Computed values

When Ag2Cl4Zn (Fd-3m) is calculated with LAK, the net spin moment is 0.00 μB/atom.

When Ba35HgO36 (P3m1) is calculated with DFT (r2SCAN), the net spin moment is 0.00 μB/atom.